Task: estimate the rev-vdW-DF2 result for HCOOH on rhodium(111) with a Me-amd precoverage of 2.5 per nm² (1.57 nm² cell, Me-amd: N,N'-dimethylacetamidinate).
Answer: longest intra-adsorbate O-C bond length 1.34 Å, intra-adsorbate C–H bond length 1.12 Å and intra-adsorbate O–H bond length 1.01 Å

Task: estimate the rev-vdW-DF2 result for AlH(hfac) adsorbed on Al/Cu-terminated θ-CuAl2(101) (hfac: hexafluoroacetylacetonate).
Answer: longest intra-adsorbate O-C bond length 1.45 Å, r_max(C–C), adsorbate-internal bonds 1.53 Å and longest intra-adsorbate C-F bond length 1.36 Å